Calculated properties

| Crystal | Case | Functional | Remark | Energy change on adsorption of the intact molecule (negative if bound) [eV] |
|---|---|---|---|---|
| amorphous SiO2 with 4.1 OH per nm² | bis(ethylcyclopentadienyl)ruthenium adsorbed on a full inhibitor layer of 1,2,4-triazole (bound by triazole + OH* → C2H2N3* + H2O; 3.4 per nm²), less one molecule per cell,, 1.45 nm² cell | ωB97M-V//r2SCAN+rVV10 | not checked against measurements; one patch of a glass that a learned potential made; the slab has a lower form | -0.98 |
| bare W(110) | MoO2Cl2 adsorbed on a full inhibitor layer of dichlorodimethylsilane (bound by SiMe2Cl2 → SiC2H6* + 2 Cl*; 2.0 per nm²), 1.48 nm² cell | rev-vdW-DF2//r2SCAN+rVV10 | not checked against measurements; the inhibitors move aside, over an unknown barrier | -2.68 |
| β-phase Si₃N₄(0001) covered by 6.0 OH and 6.0 NH per nm² | bis(ethylcyclopentadienyl)ruthenium adsorbed on a full inhibitor layer of (dimethylamino)trimethylsilane (bound by SiMe3(NMe2) + H* → SiC3H9* + C2H7N; 2.0 per nm²), less one molecule per cell,, 1.50 nm² cell | HSE06-D3(BJ)//r2SCAN+rVV10 | not checked against measurements; the slab has a lower form | -1.17 |
| OH-terminated amorphous Al₂O₃ (7.2 OH nm⁻²) | MoOCl4 adsorbed on a full inhibitor layer of ethanol (bound by EtOH + OH* → C2H5O* + H2O; 5.4 per nm²), 1.11 nm² cell | rev-vdW-DF2//r2SCAN+rVV10 | not checked against measurements; one patch of a glass that a learned potential made; the slab has a lower form | -0.49 |
| monoclinic HfO₂(-111) hydroxylated to 2.3 OH/nm² at terminal sites and 2.3 OH/nm² at bridging sites | HfCl4 adsorbed, 1.31 nm² cell | HSE06-D3(BJ)//r2SCAN+rVV10 | not checked against measurements | -3.24 |
| bare TiN(100) | bis(cyclopentadienyl)ruthenium adsorbed on a full inhibitor layer of bis(dimethylamino)dimethylsilane (bound by SiMe2(NMe2)2 → SiC4H12N* + C2H6N*; 1.1 per nm²), 1.78 nm² cell | r2SCAN+rVV10 | not checked against measurements; its electronic state is in doubt | -0.64 |
| clean Mo(110) surface | trichloro(propyl)silane adsorbed, 1.12 nm² cell | rev-vdW-DF2//r2SCAN+rVV10 | this method missed its lab check on desorption | -0.88 |
| OH-terminated amorphous Ta₂O₅ (4.7 OH nm⁻²) | bis(ethylcyclopentadienyl)ruthenium adsorbed on a full inhibitor layer of bis(dimethylamino)dimethylsilane (bound by SiMe2(NMe2)2 + H* → SiC4H12N* + C2H7N; 3.1 per nm²), 1.27 nm² cell | optB88-vdW//r2SCAN+rVV10 | not checked against measurements; one patch of a glass that a learned potential made; the slab has a lower form | -0.81 |
| bare C54-phase TiSi₂(001) | (ethylcyclopentadienyl)(pyrrolyl)ruthenium adsorbed, 1.57 nm² cell | RPBE//r2SCAN+rVV10 | not checked against measurements; the adsorbed molecule has a nearly broken bond; the slab has a lower form | -2.06 |
| clean Ru(0001) surface | tetrakis(dimethylamido)hafnium adsorbed on a full inhibitor layer of bis(dimethylamino)dimethylsilane (bound by SiMe2(NMe2)2 → SiC6H17N2* + ½ H2; 1.9 per nm²), 1.57 nm² cell | optB88-vdW//r2SCAN+rVV10 | not checked against measurements | -0.88 |
| 4H-SiC(0001) with each outermost Si atom capped by a single OH | aniline adsorbed, 0.98 nm² cell | optB88-vdW//r2SCAN+rVV10 | not checked against measurements; on the hexagonally stacked one of this polytype's two terraces | -0.74 |
| 2×1 reconstruction of Si(100) with one OH and one H coadsorbed on each dimer and OH at the same end of every dimer in a row | bis(ethylcyclopentadienyl)ruthenium adsorbed on a full inhibitor layer of (dimethylamino)trimethylsilane (bound by SiMe3(NMe2) + H* → SiC3H9* + C2H7N; 3.4 per nm²), 1.18 nm² cell | optB88-vdW//r2SCAN+rVV10 | not checked against measurements; crowded by its periodic images | -0.89 |
| OH-terminated amorphous TiO₂ (4.1 OH nm⁻²) | tetrakis(dimethylamido)hafnium adsorbed on a full inhibitor layer of ethanol (bound by EtOH + OH* → C2H5O* + H2O; 4.1 per nm²), less one molecule per cell,, 1.46 nm² cell | optB88-vdW//r2SCAN+rVV10 | not checked against measurements; one patch of a glass that a learned potential made | -1.86 |
| AlN(0001) with 75% of the surface Al atoms bearing NH₂ and 25% bearing NH₃ | MoCl5 adsorbed, 1.00 nm² cell | optB88-vdW//r2SCAN+rVV10 | not checked against measurements; includes a surface proton's move; the polar slab has an unscreened field | -1.27 |
| clean Cu(111) surface | (diisopropylamino)silane adsorbed on a full inhibitor layer of aniline (bound by aniline → C6H6N* + ½ H2; 5.4 per nm²), less one molecule per cell,, 1.48 nm² cell | rev-vdW-DF2//r2SCAN+rVV10 | not checked against measurements | -0.37 |
| amorphous MoO3 with 4.1 OH per nm² (a model of molybdenum's native oxide) | tetrakis(dimethylamido)molybdenum adsorbed, 1.46 nm² cell | rev-vdW-DF2//r2SCAN+rVV10 | not checked against measurements; one patch of a glass that a learned potential made | -3.16 |